DFT results

Task: estimate the PBEsol ΔSCF on r2SCAN+rVV10 geometries result for a C atom (in C2H4O; bonded to 3 H and C) of reacted MeCHO (turned into C2H5O2 (with OH from the slab, on Si)) on α-cristobalite SiO2(101) with 4.9 single silanols per nm² (coverage 0.61 per nm²) (remark: not checked against measurements; other products may be lower).
Answer: core-level C 1s binding-energy shift (relative to C bonded to 3 H and C in gaseous MeCHO) -0.91 eV

Q: What does r2SCAN+rVV10 give for wurtzite GaN with a pair of Sc atoms on Ga sites at the 180° domain wall on (21-30) (array of kinks spaced 2.5 cells apart on an IDB*, wall moves as the kinks move, defect of charge 0 with its members at (0.333, 0.667, 0) and (-0.667, -0.333, 0) of the non-polar parent cell, wall area 87 Å²/defect)?
A: The smallest Sc bond length, most stable domain-wall configuration is 2.03 Å, the Bader charge of Sc at its most stable site at the domain wall is 1.89 e, the shortest bond length of Sc in the energetically favored domain is 2.04 Å and the Sc Bader charge in the more stable domain is 1.89 e.

Task: estimate the transition-state theory on r2SCAN-D4//PBE0-D3(BJ) result for the gas-phase reaction As(OEt)3 + NH3 → As(NH2)(OEt)2 + EtOH (remark: not checked against measurements; the barrier from the reactants' complex may be much higher).
Answer: log10 of the reaction frequency per molecule (s⁻¹) in 100 Pa of co-reactant at 200 °C -6.9, log10 of the reaction frequency per molecule (s⁻¹) in 100 Pa of co-reactant at 300 °C -5.4 and log10 of the reaction frequency per molecule (s⁻¹) in 100 Pa of co-reactant at 400 °C -4.3

Q: What does HSE06-D3(BJ)//r2SCAN+rVV10 give for the reaction O-H* + Si(OEt)4 → O-Si(OEt)3* + EtOH (first ligand exchange) on amorphous InGaZnO<sub>4</sub> with 6.9 OH/nm² (surface supercell of 1.16 nm²) (remark: not checked against measurements; a more strongly bound state lies off this path; one patch of a glass that a learned potential made)?
A: The adsorption energy prior to reaction, negative for binding is -1.33 eV.

Q: What does r²SCAN give for an O-site vacancy in m-O<sub>2</sub>Zr (3-coordinate O site, mean O–Zr bond length 2.09 Å, spin-only moments 0 μB (charge +2) and 1 μB (charge +1)) (remark: this method missed its lab check)?
A: The double donor level (2+/1+) above E<sub>v</sub> is 2.86 eV and the double donor level (2+/1+) below E<sub>c</sub> is 1.29 eV.

Q: What does ωB97M-V//r2SCAN+rVV10 give for atomic H adsorbed on Ge(111), with one H on each top Ge atom (surface coverage 0.80 /nm²) (remark: not checked against measurements; at best metastable, as a reacted form is lower in r2SCAN+rVV10; a bond of the surface opens)?
A: The adsorption energy (negative if bound) is -0.79 eV and the adsorption energy per half H<sub>2</sub> molecule consumed, free H<sub>2</sub> as reference is 1.56 eV.

Q: What does ωB97M-V/SMD//B3LYP-D4 give for the aqueous cleavage of the Si-O bond of Si(CH3)3-OSi(OH)3 (a cluster model of a silylated oxide or low-k film) by two HF (1 M pre-complexed etchant, +3 explicit H2O, direct reaction, no adduct formed) (remark: this method missed its lab check)?
A: The ΔG‡ component at 25 °C from the electronic energy in vacuum is 72.0 kJ/mol, the continuum solvation contribution to the Gibbs energy of activation at 25 °C is -42.8 kJ/mol, the zero-point vibrational energy (ZPVE) contribution to the Gibbs energy of activation at 25 °C is 3.7 kJ/mol, the thermal enthalpy term ΔH‡_therm of the Gibbs energy of activation at 25 °C is -1.5 kJ/mol and the entropic contribution (−TΔS‡) to the Gibbs free energy of activation at 25 °C is 59.4 kJ/mol.

Q: What does r2SCAN on r2SCAN+rVV10 geometries give for a surface Hf atom (bonded to 6 O, and to C of the adsorbate; 3.2 Å below the adsorbate-free surface's top heavy atom) beside intact adsorbed 1,3-dimethylimidazol-2-ylidene on amorphous HfO<sub>2</sub> with 6.7 OH groups/nm² (at a coverage of 0.84/nm²) (remark: one small patch, and a learned potential made the glass)?
A: The Bader effective charge of hafnium in the ground state is 2.62 e and the QTAIM charge of Hf in the presence of the core hole, including the hole's charge is 2.74 e.

Task: estimate the r2SCAN+rVV10//rev-vdW-DF2 result for the reaction TiCl4* + AlCl2* → AlCl3* + TiCl3* on Al-terminated Al3Ti(110) (remark: this method puts whole depositions too far uphill; may include the slab's own magnetism).
Answer: Δ<sub>r</sub>E for separately adsorbed species 0.08 eV

Task: estimate the HSE06+rVV10 on r2SCAN+rVV10 geometries result for Co single atom on pristine 1T-phase TiS<sub>2</sub> monolayer, free-standing (remark: not checked against measurements).
Answer: penetration barrier through the sheet from the landing site 2.16 eV

Q: What does non-spin-polarized r2SCAN+rVV10//rev-vdW-DF2 give for the reaction Al(CH3)2Cl2* → Al(CH3)2Cl* + Cl* on Al3Sc(111) (remark: the same calculation in rev-vdW-DF2 missed its lab check; these minima needn't be the lowest)?
A: The forward activation energy from the local minimum immediately preceding the transition state is 0.120 eV and the reverse activation energy relative to the adjacent product-side local minimum is 0.412 eV.

Task: estimate the DD-RSH-CAM result for interstitial Ar in wurtzite AlN (space group P63mc) (remark: the carriers may be the host's own; a lower state may be missing; not converged with the cell's size; this method missed its lab check on levels).
Answer: emission linewidth at 300 K for electron capture by the +1 charge state 0.81 eV

Q: What does r2SCAN ΔSCF on r2SCAN+rVV10 geometries give for an O atom (in ClMoO2; bonded to Mo; one of 2 alike) of the adsorbed product of the step Si-H* + MoO2Cl2 → Si-MoO2Cl* + HCl on H-terminated Si(100)-(2×1) (one H per dimer atom) (at a coverage of 0.85/nm²) (remark: not checked against measurements; the product may have lower forms; less sure, as electrons probably drifted into a level that the hole pulls down)?
A: The O 1s core-level shift with respect to Mo-bound O in gaseous MoO<sub>2</sub>Cl<sub>2</sub> is -3.23 eV and the O 1s final-state shift (screening part only) vs. Mo-bonded O in MoO<sub>2</sub>Cl<sub>2</sub>(g) is -2.42 eV.

Task: estimate the HSE06 on r2SCAN geometries result for an O atom (bonded to 2 In and 1 Ga at 2.00 to 2.12 Å) in amorphous oxide with a metal composition of In:Ga:Zn = 2:2:1 (defect-free quenched configuration #6) (remark: such values missed their lab check; a learned potential made the glass).
Answer: ¹⁷O NMR quadrupolar coupling parameter C_Q 3.64 MHz

Q: What does r2SCAN-D4//ωB97X-D3(BJ) give for the gas-phase ion-pair formation e⁻ + ZnCl(OiPr) → Zn(OiPr)⁺ + Cl⁻ + e⁻ (remark: not checked against measurements)?
A: The thermodynamic threshold (T = 0 K) is 8.97 eV.

Q: What does RPBE + a Boltzmann size-effect model give for LuPd2Si2 (space group I4/mmm) (averaged over orientations, single crystal with fully diffuse surfaces) (remark: not checked against measurements; its bulk resistivity comes from a calculation that missed its lab check)?
A: The 295 K resistivity of a 5 nm-thick film is 32.1 μΩ·cm, the 295 K resistivity of a 10 nm-thick film is 25.7 μΩ·cm, the 295 K resistivity of a 20 nm-thick film is 22.4 μΩ·cm and the 295 K resistivity of a 50 nm-thick film is 20.5 μΩ·cm.

Q: What does GGA-PBEsol give for wurtzite Al0.75Sc0.25N with Gd on 4.17% of the cation sites (stress-free, one quasi-random Al34Sc12Gd2N48 cell, single domain) (remark: the same calculation in r2SCAN+rVV10 missed its lab check)?
A: The piezoelectric strain constant d<sub>33</sub> is 18.7 pm/V, the piezoelectric strain constant d<sub>31</sub> is -7.1 pm/V, the piezoelectric strain constant d<sub>15</sub> is -3.4 pm/V and the d33,f piezo coefficient of a clamped thin film (c-axis direction) is 10.57 pm/V.

Task: estimate the ωB97M(2)//PBE0-D3(BJ) result for gaseous RuOF2 (remark: a ground state's spin is unsure).
Answer: energy of the triplet relative to the singlet 30.7 kJ/mol

Task: estimate the binary-encounter-Bethe (BEB) theory on Hartree-Fock orbitals with an ωB97M-V threshold result for gaseous SnCl4(OH2) (name: aquatetrachlorotin) (remark: not checked against measurements).
Answer: 12 eV total electron ionisation (EI) cross-section 0.138 Å², 15 eV total electron ionisation (EI) cross-section 1.79 Å², 20 eV total electron ionisation (EI) cross-section 5.99 Å², 30 eV total electron ionisation (EI) cross-section 11.7 Å², 50 eV total electron ionisation (EI) cross-section 16.4 Å² and 70 eV total electron ionisation (EI) cross-section 17.3 Å²

Q: What does DD-PBE0 give for an interstitial O<sub>2</sub> molecule in a-InGaO with In:Ga = 1:2 (remark: a learned potential made the glass; not checked against measurements, and a related check on crystals missed)?
A: The standard deviation over sites beside voids of the effective correlation energy U is 0.35 eV.

Q: What does GGA-PBEsol give for random substitution of aluminum by copper in Cu-Al compound CuAl<sub>2</sub> (space group I4/mcm) (11.9 defects per 100 lattice sites, i.e. 18% of the Al sublattice) (remark: the lattice partly rebuilt itself on relaxing; a cell changed shape, which a film might not allow)?
A: The root-mean-square displacement of atoms from their ideal lattice positions is 0.24 Å and the largest principal strain against the perfect crystal at equal volume (in any cell, uncertain by up to 2 points) is 10.0 %.

Q: What does transition-state theory on optB88-vdW//r2SCAN+rVV10 give for tricarbonyl(cycloheptatriene)molybdenum adsorbed on a full inhibitor layer of acetic acid (bound by AcOH → C2H3O2* + ½ H2; 7.4 per nm²) on bare (110) face of tungsten (supercell area of 1.48 nm²) (remark: not checked against measurements; with estimated vibrations)?
A: The Arrhenius desorption activation energy of the intact molecule at 250 °C is 0.66 eV, the log10(k<sub>des</sub>/s⁻¹) for molecular desorption at 150 °C is 10.0, the log10(k<sub>des</sub>/s⁻¹) for molecular desorption at 250 °C is 11.6 and the log10(k<sub>des</sub>/s⁻¹) for molecular desorption at 350 °C is 12.6.

Task: estimate the ωB97M-V//ωB97X-D3(BJ) result for the gas-phase dissociative electron attachment e⁻ + SnCl3(OiPr) → SnCl2(OiPr) + Cl⁻ (remark: not checked against measurements).
Answer: thermodynamic threshold (T = 0 K) 0.03 eV

Task: estimate the r2SCAN+rVV10 result for Y/Nb co-doped tetragonal Hf<sub>0.5</sub>Zr<sub>0.5</sub>O<sub>2</sub> (P42/nmc) with 12.5% Y and 12.5% Nb on the cation sites (zero stress, one Hf<sub>12</sub>Zr<sub>12</sub>Y<sub>4</sub>Nb<sub>4</sub>O<sub>64</sub> special quasirandom structure (SQS)) (remark: not checked against measurements).
Answer: ε<sub>∞</sub> (mean) 4.95

Q: What does PBE0-D3(BJ)/SMD//B3LYP-D4 give for the aqueous cleavage of the Si-O bond of Si(CH3)-O at a corner of the cage Si4O6, whose other corners bear H (a cluster model of a low-k organosilicate) by H3PO4 (plus 3 explicit H2O, etchant conc. 1 M, proceeding associatively) (remark: this method missed its lab check)?
A: The ΔG(separated reactants → reactant complex) at 25 °C is 24.9 kJ/mol, the free energy of the adduct intermediate relative to the isolated reactants at 25 °C is 60.5 kJ/mol, the Gibbs free energy of TS2 (Si–O bond cleavage with 2 H transfers) relative to the separated reactants at 25 °C is 67.9 kJ/mol and the product-complex free energy at 25 °C, referenced to the free reactants is -54.5 kJ/mol.

Q: What does one-shot HSE06 on r2SCAN+rVV10 orbitals and geometries give for free-standing α-Al<sub>2</sub>O<sub>3</sub> in the corundum structure (R-3c, (11-20) slab, thickness = 8 cation layers) (indices in the a, b, c = 4.8, 4.8, 13.0 Å setting, adsorbate-free) (remark: not checked against measurements; the k-mesh can miss a band edge)?
A: The electron affinity from the bulk CBM, averaged over both surfaces is 1.49 eV.

Q: What does r2SCAN ΔSCF on r2SCAN+rVV10 geometries give for a Cl atom (bonded to Si, and to Ir of the surface; Cl-Si 2.18 Å, Cl-surface Ir 2.49 Å) of intact adsorbed SiHCl3 on bare Ir(111) (coverage 0.98 per nm²) (remark: its lab check passed, but had no case like this; partly dissociated, with a bond stretched by over 18%; at best metastable, as a reacted form is lower)?
A: The Cl 2p3/2 core-level binding energy (CLBE, Fermi-level reference, aligned to one measured peak) is 198.93 eV.

Q: What does r²SCAN give for H at an interstitial site in beta-N<sub>4</sub>Si<sub>3</sub> (spin state with total moment 0 μB for defect charge +1 and 1 μB for defect charge 0, metastable form of the defect at charge 0) (remark: one charge is never the lowest (negative U); such barriers missed their lab check, and real ones can be far lower)?
A: The ΔE<sub>b</sub> for hole capture, q = 0 (classical, from potential energy curves along the configuration coordinate) is 1.00 eV.

Q: What does PBE0-D3(BJ) give for the gas-phase reaction Ta(iBu)F4 → TaF4 + iBu?
A: The enthalpy of bond dissociation at 298 K is 271.7 kJ/mol and the reaction entropy change at 298 K, 1 bar is 187 J/(mol K).

Task: estimate the LDA result for TiO<sub>2</sub> (rutile) ((110) film strained to 25% of the lattice mismatch with IrO<sub>2</sub>, space group P42/mnm, ideal rutile axes with a ≤ b) (remark: the same calculation in PBEsol on the r2SCAN+rVV10 structure missed its lab check).
Answer: clamped-ion permittivity ε<sub>∞</sub>,a 7.61, optical dielectric constant along the b axis 7.61 and ε<sub>∞</sub> along c 8.91

Task: estimate the r²SCAN result for wurtzite ZnO with 25% Cd on the cation sublattice ((0001) epitaxial film, -2% biaxial strain, alloy modeled by one Zn<sub>36</sub>Cd<sub>12</sub>O<sub>48</sub> SQS) (remark: not checked against measurements).
Answer: a lattice parameter 3.264 Å and unit-cell parameter c 5.442 Å

Q: What does r2SCAN+rVV10//rev-vdW-DF2 give for HCHO on Si-terminated CoSi<sub>2</sub>(111) with 16.1 preadsorbed Si atoms per nm² (A = 1.12 nm²) (remark: the same calculation in rev-vdW-DF2 missed its lab check on clean surfaces)?
A: The adsorption energy E<sub>ads</sub> (negative = bound) is -1.77 eV and the change in adsorption energy relative to the clean surface (positive = weaker binding) is -0.28 eV.